{"formula": "C dangling-bond center (C occupying an outermost-layer Si site, three back bonds to C) near the interface in model 4 of SiO₂ on the (0001) and (000-1) faces of 4H-SiC", "case": "0.9 Å into the 4H-SiC from interface 1, the Si face, (0001), of 4H-SiC against SiO2, total charge +1, reaction: C-H + H on an anion → bare C + H2", "xc": "DFT-HSE06", "remark": "one path at one site in one model; the reactants have a lower arrangement; this method missed its lab check", "energy of the initial state relative to the neutral dangling bond alone, H2 in the gas and a hole at the valence edge of 4H-SiC [eV]": -2.40}
{"formula": "the reaction Pt(CH3)* + H* → Pt* + CH4* on Si-terminated PtSi(011) (axes b < a < c)", "xc": "RPBE//rev-vdW-DF2", "remark": "the saddle is only one stage's, and another may be higher; DFT didn't follow the whole path", "ΔE‡ from the separately adsorbed reactants [eV]": 0.90}
{"formula": "CH₃CCHCCH on the mixed cobalt/silicon-terminated CoSi (100) surface", "xc": "rev-vdW-DF2", "nearest-neighbour C_ads–Si_surf distance [Å]": 1.89, "nearest-neighbour C_ads–Co_surf distance [Å]": 2.01, "longest C-C bond length in the adsorbate [Å]": 1.50}
{"formula": "aqueous cleavage of the Si-H bond of Si(OSiH3)2(SiH3)-H (a cluster model of silicon's native oxide) by F⁻", "case": "extra explicit waters: 3, etchant: 1 M, mechanism: associative", "xc": "ωB97M-V/SMD//B3LYP-D4", "remark": "this method missed its lab check", "E_elec(RC) rel. to isolated reactants [kJ mol⁻¹]": -44.8, "electronic energy ΔE of the addition intermediate referenced to the free reactants [kJ mol⁻¹]": -55.7, "E_elec of the Si–H cleavage/H-transfer transition state TS2 relative to the sum of the isolated reactant energies [kJ mol⁻¹]": 10.2, "product complex (PC) electronic energy relative to infinitely separated reactants [kJ mol⁻¹]": -124.1}
{"formula": "hydroxylated (0001) face of hexagonal wurtzite ZnO with OH in bridging positions at 5.6 groups per nm²", "case": "reaction O-H* + HfCl4 → O-HfCl3* + HCl, cell footprint 1.08 nm²", "xc": "HSE06-D3(BJ)//r²SCAN+rVV10", "remark": "not checked against measurements; other bonds change too; the polar slab has an unscreened field", "E(adsorbed products) − E(separated reactants) [eV]": -3.23, "overall energy change of reaction from isolated reactants to isolated products [eV]": -2.45, "product desorption energy [eV]": 0.78}
{"formula": "on Mo(321), the step Mo((CH₃)₃CN)(a) → Mo(a) + (CH₃)₃CN(a)", "xc": "rev-vdW-DF2", "remark": "this method missed its lab check", "intrinsic activation energy of the surface step, from the adsorbed reactant [eV]": 0.64}
{"formula": "zincblende AlP", "case": "substitutional carbon impurity at the phosphorus site", "xc": "DFT-HSE06", "remark": "not checked against measurements", "highest stable charge q [e]": 0.00, "lowest stable net charge [e]": -1}
{"formula": "alpha-quartz SiO₂", "case": "substitutional palladium impurity at the silicon site, spin state with total moment 1 μB for defect charge -1 and 0 μB for defect charge -2, metastable form of the defect at charge -1", "xc": "DFT-HSE06", "remark": "a lower state was found", "total mass-weighted distortion ΔQ (-1/-2) [amu^½ Å]": 3.89, "largest atomic displacement between the -1 and -2 charge states [Å]": 0.37}
{"formula": "O-loss channel forming PI₂⁻ in DEA to gaseous POI₂", "xc": "r²SCAN-D4//ωB97X-D3(BJ)", "remark": "not checked against measurements", "thermochemical reaction threshold ΔE(0 K) [eV]": 3.16}
{"formula": "gas-phase reaction GeCl3(NEtMe) → GeCl3(NHMe) + C2H4", "xc": "transition-state theory on ωB97M(2)//PBE0-D3(BJ)", "remark": "not checked against measurements", "log10 k_uni (s⁻¹) in the high-pressure limit at 200 °C": -20.2, "log10 k_uni (s⁻¹) in the high-pressure limit at 300 °C": -14.3, "log10 k_uni (s⁻¹) in the high-pressure limit at 400 °C": -10.2}
{"formula": "monoclinic HfO₂", "sg": "P2₁/c, No. 14", "case": "silicon–nitrogen defect pair (Si_Hf–Nᵢ), charge +2, C1 symmetry, local vibrational mode: the 3rd highest of 4, mainly a stretch of O-Si", "xc": "DFT-r2SCAN", "normalized kinetic energy distribution (KED) weight in the mode for a neighboring O atom 1.64 Å away from the defect's Si": 0.64, "fractional contribution of the defect's silicon atom to the kinetic energy of the mode": 0.27, "normalized kinetic energy distribution (KED) weight in the mode for a neighboring O atom 1.68 Å away from the defect's Si": 0.02}
{"formula": "splitting of CH₂CH* into co-products CH₂* and CH* on the (111) face of rhodium", "xc": "r²SCAN+rVV10//rev-vdW-DF2", "remark": "not checked against measurements; the slab's lower magnetic state isn't used", "ΔE_r (each adsorbed species calculated separately) [eV]": -0.37}
{"formula": "the third transition state in the aqueous cleavage of the Si-O bond of Si(OH)3-OB(OH)3⁻ (a cluster model of borosilicate glass) by F⁻", "case": "3 further explicit waters, etchant at 1 mol/L, associative path; at this point: Si-O breaks", "xc": "ωB97M-V/SMD//B3LYP-D4", "remark": "continuum solvation is poor at so high a charge", "Si-O Wiberg bond order (bond to the leaving group)": 0.26, "partial charge on the central Si from IAO population analysis [e]": 1.92, "leaving O atom charge (IAO) [e]": -0.78}
{"formula": "Me2AlCl adsorbed on the Si(100)-(2×1) surface with each dimer atom capped by one F", "case": "coverage 0.85 per nm², reacted: split into AlCH3FCl (with F from the surface, on F) and CH3 (on Si), 1 Al-C bond opened", "xc": "r²SCAN+rVV10", "remark": "not checked against measurements; counts from the monomer, though the vapour can be largely dimers; other products may be lower", "adsorption energy with surface reaction, referenced to the gas-phase molecule (exothermic negative) [eV]": -2.26}
{"formula": "Mo substituting for Ni at the Σ5 (310)[001] symmetric tilt grain boundary in CsCl-type NiAl", "case": "3.86 solute atoms per nm²", "xc": "r²SCAN + Landauer transport", "remark": "this method missed its lab check on pure metals' clean boundaries; may not be converged", "added area-specific resistance vs. the undoped boundary [fΩ m²]": 0.241, "specific resistance [fΩ m²]": 0.815, "R̄ [%]": 44.9, "Landauer G/A [×10¹⁵ S/m²]": 0.5511}
{"formula": "aqueous reaction HfF₃-OSi(OH)₃ + F⁻ (Hf–O cleavage, Hf silicate cluster model)", "case": "extra explicit waters: 3, etchant: 1 M, path: new group binds to the metal first", "xc": "LC-ωPBE-D3(BJ)/SMD//B3LYP-D4", "remark": "this method missed its lab check; no saddle was found, so a constrained structure stands in for it; includes the metal's uptake of water; the metal may hold too few waters; forms with a further bridge, which can be much lower, were left out", "TS3 free energy vs. free reactants (Hf-O bond rupture, 25 °C) [kJ mol⁻¹]": -53.3}
{"formula": "amorphous In-Ga-Zn oxide (In:Ga:Zn = 4:2:3)", "case": "Zn atom (bonded to 5 O; 3.33 Å from the defect) at interstitial H (charge -1; as H on metal; nearest metals Ga at 1.6 Å, Zn at 2.0 Å, In at 2.7 Å, Zn at 3.0 Å and Zn at 3.3 Å)", "xc": "HSE06 on r²SCAN geometries", "remark": "such values missed their lab check; a learned potential made the glass; usually not the lowest form at this charge", "nuclear quadrupole coupling constant C_Q of ⁶⁷Zn [MHz]": -23.1}
{"formula": "gas-phase reaction [SrBr2]2 → 2 SrBr2", "xc": "a collision-limit estimate on CCSD(T)//PBE0-D3(BJ)", "remark": "not checked against measurements", "log10 k_∞ (s⁻¹), upper bound, 200 °C": -7.2, "log10 k_∞ (s⁻¹), upper bound, 300 °C": -2.6, "log10 k_∞ (s⁻¹), upper bound, 400 °C": 0.7}
{"formula": "RuCp adsorbed on Ru(0001) precovered with 3.9 CN per nm²", "case": "1.02 nm² of surface per periodic cell", "xc": "optB88-vdW//rev-vdW-DF2", "remark": "the same calculation in rev-vdW-DF2 missed its lab check on clean surfaces", "E_form (ref. Ru(s), CH₄(g), H₂(g)) [eV]": 4.51, "adsorption energy relative to that on the clean surface (positive = destabilized) [eV]": -0.38}
{"formula": "indium phosphide InP", "case": "substitutional selenium impurity at the phosphorus site, +1 charge state, 1 × 10²⁰ defects per cm³, excluding phonon scattering by free carriers", "xc": "HSE06 (partly with r²SCAN force constants) + T-matrix and Boltzmann transport", "remark": "the same calculation in r2SCAN missed its lab check on dopants that give free carriers; the defect's scattering is probably a little low", "lattice thermal conductivity at 300 K with defect scattering from force-constant changes only [W/(m K)]": 46.1}
{"formula": "amorphous In-Ga-Zn oxide (In:Ga:Zn = 1:2:1)", "case": "O atom (bonded to 1 In and 2 Ga; 3.41 Å from the defect) at an O vacancy holding one H (charge -1; as H on metal; the missing O was bonded to 1 In, 2 Ga and 1 Zn; nearest metals Zn at 1.8 Å, In at 2.2 Å, Ga at 2.4 Å, Ga at 3.1 Å and Zn at 3.4 Å)", "xc": "LAK on r²SCAN geometries", "remark": "such values missed their lab check; a learned potential made the glass; it may ionize in a larger cell; metals trap two of the electrons, and in HSE06 such forms are almost never as stable as charge +1", "C_Q (e²qQ/h) of ¹⁷O [MHz]": 4.81}
{"formula": "zinc-blende GaAs", "sg": "F-43m", "case": "N on As's site, with the pure elements as reservoirs", "xc": "DFT-HSE06", "remark": "not checked against measurements", "defect formation energy at mid-gap [eV]": 1.56, "favoured charge state with the Fermi energy at the middle of the band gap [e]": 0.00, "defect formation energy ΔH_D,q (q = 0, E_F = E_V) [eV]": 1.56}
{"formula": "Ru atom inserted into amorphous HfAl₂O₅", "case": "defect charge 0, energetically preferred site of each cell, arithmetic mean over cells", "xc": "PBEsol on r²SCAN geometries", "remark": "not checked against measurements; a learned potential made the glass; the glass settled further in some cells", "dissolution energy relative to bulk Ru [eV]": 3.58, "solution energy relative to a free ruthenium atom [eV]": -4.18}
{"formula": "O vacancy with 2 N replacing 2 neighboring O near the a-SiO₂/a-InGaZnO₄ interface (model 2)", "case": "0.5 angstroms inside the InGaZnO₄ (amorphous) from interface 2", "xc": "HISS", "remark": "one site in one model; a metastable level in HSE06; the glass itself may hold the carrier; the defect moves or rebonds away from this site; includes a wider rearrangement of the stack; the same calculation in HSE06 missed its lab check", "E(-1/-2) − E_V, with E_V of amorphous InGaZnO₄ [eV]": 2.62}
{"formula": "the reaction CH3C(CH)O* → CH3C(C)O* + H* on Al-terminated RuAl(100)", "xc": "harmonic transition-state theory on rev-vdW-DF2", "remark": "this method missed its lab check on barriers; a much lower path may exist", "log10(k_f/s⁻¹) at 200 °C": -2.1, "log10(k_f/s⁻¹) at 300 °C": 0.4, "log10(k_f/s⁻¹) at 400 °C": 2.2, "log10 of the reverse rate constant in s⁻¹ at 300 °C, per site at unit coverages": 2.3}
{"formula": "bare TiN(100) slab", "case": "reaction [C4H7O]* + Mo(NtBu)2(NMe2)2 → NMe2* + [C4H7O]Mo(NtBu)2(NMe2)* (Mo(NtBu)2(NMe2)2 = bis(tert-butylimido)bis(dimethylamido)molybdenum) at a full inhibitor layer of butanal (bound by butanal → C4H7O* + ½ H2; 5.6 per nm²), less one molecule per cell,, 1.78 nm² slab cell, gas phase at 10 Pa", "xc": "transition-state theory on optB88-vdW//r²SCAN+rVV10", "remark": "not checked against measurements; a product has no bond to the surface, and might desorb; an unconfirmed saddle; other bonds change too; with estimated vibrations", "log10 of the backward rate constant (s⁻¹) at 250 °C": -4.7}
{"formula": "Laves phase KBi₂", "case": "r²SCAN geometry", "xc": "PBEsol + Boltzmann transport with a constant relaxation time", "remark": "the same calculation in r2SCAN missed its lab check on Hall coefficients for a constant mean free path; without dispersion, so weakly bound layers or chains may lie too far apart", "ordinary Hall effect (OHE) coefficient at 295 K (weak field, negative for electrons) [×10⁻¹⁰ m³/C]": -0.493}
{"formula": "gallium phosphide GaP", "case": "zinc at an interstitial site, +2 charge state, 1 × 10²⁰ defects per cm³, excluding phonon scattering by free carriers", "xc": "HSE06 (partly with r²SCAN force constants) + T-matrix and Boltzmann transport", "remark": "the same calculation in r2SCAN missed its lab check on dopants that give free carriers; the defect's scattering is probably a little low", "lattice thermal conductivity at 300 K with defect scattering from force-constant changes only (defect mass neglected) [W/(m K)]": 63.1}
{"formula": "initially bare AlN(10-10), after adsorbing 3.2 HBr per nm²", "case": "0.93 nm² cell", "xc": "RPBE//r²SCAN+rVV10", "ΔV_vac relative to the unmodified surface, referenced to the bulk-like potential in the slab interior [eV]": 1.08}
{"formula": "interstitial C at the B20 CoSi(001)/N-terminated TiN(111) interface", "case": "solute coverage 1 atom per 1.15 nm², 6:15 coincidence cell, 0° rotation, TiN strained 1.5% and -2.4%", "xc": "DFT-r2SCAN", "remark": "not checked against measurements; an idealized interface, with no sites tried inside the TiN; may not be fully relaxed; the host has moments that may be an artifact; the interface was relaxed in a higher electronic state", "ΔE_FS of an interstitial solute, bulk CoSi site to TiN fracture surface (negative if bound) [eV]": -3.83}
{"formula": "amorphous phase of HfSiO₄", "case": "one triplet O2 molecule, at one cell's bottleneck, in a ring of 3 Hf, 4 Si and 7 O atoms, centred 1.88 Å from the nearest atom of the undisturbed glass, closest contact O to O 2.37 Å, at the transition state", "xc": "r²SCAN+rVV10", "remark": "a learned potential made the glass; bonds of the glass change; the search can miss sites where the gas takes an electron or reacts; the energy may include a settling of the glass", "net Bader charge on the molecule [e]": -0.05, "spin moment on the molecule normalized to the free-molecule value": 0.97, "molecular bond length [Å]": 1.222, "maximum atomic displacement of the glass [Å]": 0.69, "strain energy of the glass network [eV]": 0.80}
{"formula": "a-InGaZnO₄ with a surface OH coverage of 6.9 per nm²", "case": "reaction O-[C3H9Si]* + MoO2Cl2 → O-MoO2Cl* + [C3H9Si]Cl at a full inhibitor layer of (dimethylamino)trimethylsilane (bound by SiMe3(NMe2) + H* → SiC3H9* + C2H7N; 3.4 per nm²), less one molecule per cell,, 1.16 nm² slab cell, gas phase at 10 Pa", "xc": "transition-state theory on optB88-vdW//r²SCAN+rVV10", "remark": "not checked against measurements; an unconfirmed saddle; one patch of a glass that a learned potential made; other bonds change too; the slab has a lower form; with estimated vibrations", "base-10 logarithm of the unimolecular rate constant from the adsorbed state in s⁻¹ at 400 °C": -1.2}